Simulation summary

Within a mean-field microkinetic model on RPBE//rev-vdW-DF2 (worse than guessing on published processes), the Al<sub>3</sub>Ta film grown by thermal ALD from successive TaF<sub>5</sub>, Al(CH<sub>3</sub>)<sub>3</sub> and H<sub>2</sub> exposures, in that order, on Al-terminated Al<sub>3</sub>Ta(110) (doses: 10 Pa for 2 s then 100 Pa for 10 s then 100 Pa for 10 s, with 5 s purges) (remark: this model missed its lab check; saturation is unsure, as dense layers rebuild the surface; growth, off the film's composition; the amount may depend on the film's assumed reach; the co-reactant alone keeps depositing its own metal) is found to have a net Al deposition per ALD cycle at 400 °C of 2.6 atoms/nm² and a net Ta deposition per ALD cycle at 400 °C of 4.1 atoms/nm².
the Al<sub>3</sub>Ti film grown by thermal ALD from successive TiF<sub>4</sub>, Al(CH<sub>3</sub>)<sub>2</sub>Cl and H<sub>2</sub> exposures, in that order, on Al-terminated Al<sub>3</sub>Ti(110) (doses: 10 Pa for 2 s then 100 Pa for 10 s then 100 Pa for 10 s, with 5 s purges) was studied in a mean-field microkinetic model on RPBE//rev-vdW-DF2 (worse than guessing on published processes) (remark: this model missed its lab check; saturation is unsure, as dense layers rebuild the surface; etching, with solid TiC favoured; that may be false, as this functional puts deposition too far uphill), where its net Al deposition per ALD cycle at 200 °C equals -0.47 atoms/nm² and its net Ti deposition per ALD cycle at 200 °C equals -0.15 atoms/nm².
thermal ALD of Al3Sc on Al/Sc-terminated Al3Sc(111) from ScCp2Cl, then Al(CH3)3, then H2 (doses: 10 Pa for 2 s then 100 Pa for 10 s then 100 Pa for 10 s, with 5 s purges) was studied in a mean-field microkinetic model on RPBE//rev-vdW-DF2 (worse than guessing on published processes) (remark: this model missed its lab check; the model has no sink for the precursor's carbon, so any that stays limits growth; saturation is unsure, as dense layers rebuild the surface; no growth of Al3Sc, with solid C favoured; that may be false, as this functional puts deposition too far uphill), where its net Al deposition per ALD cycle at 200 °C equals 0.00 atoms/nm² and its net Sc deposition per ALD cycle at 200 °C equals 0.00 atoms/nm².
Within a mean-field microkinetic model on rev-vdW-DF2 (worse than guessing on published processes), thermal ALD of CoAl on Al/Co-terminated CoAl(110) from Co(iPr-amd)2, then Al(CH3)3 (doses: 10 Pa for 2 s then 100 Pa for 10 s, with 5 s purges, iPr-amd: N,N'-diisopropylacetamidinate) (remark: this model missed its lab check; the precursor already loosens a ligand as it lands; the model has no sink for the precursor's carbon, so any that stays limits growth; the cycles deposit an excess of the co-reactant's metal, with solid C favoured; the co-reactant alone keeps depositing its own metal) is found to have a net Al deposition per ALD cycle at 400 °C of 1.8 atoms/nm² and a net Co deposition per ALD cycle at 400 °C of 0.00 atoms/nm².
thermal ALD of TiAl on Al-terminated γ-TiAl(110) from TiI4, then Al(CH3)3, then H2 (doses: 10 Pa for 2 s then 100 Pa for 10 s then 100 Pa for 10 s, with 5 s purges) was studied in a mean-field microkinetic model on optB88-vdW//rev-vdW-DF2 (worse than guessing on published processes) (remark: this model missed its lab check; saturation is unsure, as dense layers rebuild the surface; no growth of TiAl, with solid TiC favoured; that may be false, as this functional puts deposition too far uphill; not yet steady), where its net Al deposition per ALD cycle at 100 °C equals 0.00 atoms/nm², its net Ti deposition per ALD cycle at 100 °C equals 0.017 atoms/nm², its net Al deposition per ALD cycle at 300 °C equals 0.031 atoms/nm² and its net Ti deposition per ALD cycle at 300 °C equals 0.00 atoms/nm².
thermal ALD of IrAl on Al/Ir-terminated IrAl(110) from Ir(CH2CHCH2)(CO)3, then Al(C2H5)3 (doses: 10 Pa for 2 s then 100 Pa for 10 s, with 5 s purges) was studied in a mean-field microkinetic model on optB88-vdW//rev-vdW-DF2 (worse than guessing on published processes) (remark: this model missed its lab check; growth from the precursor alone may be false; the model has no sink for the precursor's carbon, so any that stays limits growth; no growth of IrAl, with solid C favoured; that may be false, as this functional puts deposition too far uphill; not yet steady), where its net Al deposition per ALD cycle at 100 °C equals 0.00 atoms/nm², its net Ir deposition per ALD cycle at 100 °C equals 0.021 atoms/nm², its net Al deposition per ALD cycle at 200 °C equals 0.012 atoms/nm², its net Ir deposition per ALD cycle at 200 °C equals 0.00 atoms/nm², its net Al deposition per ALD cycle at 300 °C equals 0.12 atoms/nm² and its net Ir deposition per ALD cycle at 300 °C equals 0.12 atoms/nm².
thermal ALD of RhAl on Al/Rh-terminated RhAl(110) from RhF6, then AlH(CH3)2 (doses: 10 Pa for 2 s then 100 Pa for 10 s, with 5 s purges) was studied in a mean-field microkinetic model on rev-vdW-DF2 (worse than guessing on published processes) (remark: this model missed its lab check; saturation is unsure, as dense layers rebuild the surface; no growth of RhAl, with solid C favoured; that may be false, as this functional puts deposition too far uphill; the co-reactant alone keeps depositing its own metal; a gap in growth may be false, as a full layer can jam in the model), where its net Al deposition per ALD cycle at 300 °C equals 0.00 atoms/nm² and its net Rh deposition per ALD cycle at 300 °C equals 0.00 atoms/nm².
Within a mean-field microkinetic model on r²SCAN+rVV10//rev-vdW-DF2 (worse than guessing on published processes), NiAl on Al/Ni-terminated NiAl(110) (thermal ALD, dosing order: Ni(Me-amd)2, Al(C<sub>2</sub>H<sub>5</sub>)<sub>3</sub>) (doses: 10 Pa for 2 s then 100 Pa for 10 s, with 5 s purges, Me-amd: N,N'-dimethylacetamidinate) (remark: this model missed its lab check; growth from the precursor alone may be false; the precursor already loosens a ligand as it lands; the model has no sink for the precursor's carbon, so any that stays limits growth; self-limited growth, off the film's composition, with solid C favoured) is found to have a net Al deposition per ALD cycle at 100 °C of 0.00 atoms/nm² and a net Ni deposition per ALD cycle at 100 °C of 1.0 atoms/nm².
Within a mean-field microkinetic model on RPBE//rev-vdW-DF2 (worse than guessing on published processes), thermal ALD of RuAl on Al-terminated RuAl(100) from Ru(EtCp)2, then AlH3(N(CH3)3) (doses: 10 Pa for 2 s then 100 Pa for 10 s, with 5 s purges) (remark: this model missed its lab check; depends on steps whose barriers are unknown; the model has no sink for the precursor's carbon, so any that stays limits growth; no growth of RuAl; that may be false, as this functional puts deposition too far uphill; not yet steady) is found to have a net Al deposition per ALD cycle at 100 °C of 0.00 atoms/nm² and a net Ru deposition per ALD cycle at 100 °C of 0.00 atoms/nm².
Within a mean-field microkinetic model on rev-vdW-DF2 (worse than guessing on published processes), thermal ALD of CuAl2 on Al-terminated θ-CuAl2(001) from [Cu(Me-amd)]2, then AlH(CH3)2 (doses: 10 Pa for 2 s then 100 Pa for 10 s, with 5 s purges, Me-amd: N,N'-dimethylacetamidinate) (remark: this model missed its lab check; growth from the precursor alone may be false; the precursor already loosens a ligand as it lands; the model has no sink for the precursor's carbon, so any that stays limits growth; saturation is unsure, as dense layers rebuild the surface; the cycles deposit an excess of the co-reactant's metal, off the film's composition, with solid AlN favoured; the co-reactant alone keeps depositing its own metal; may be a numerical spike) is found to have a net Al deposition per ALD cycle at 200 °C of 1600 atoms/nm² and a net Cu deposition per ALD cycle at 200 °C of 0.43 atoms/nm².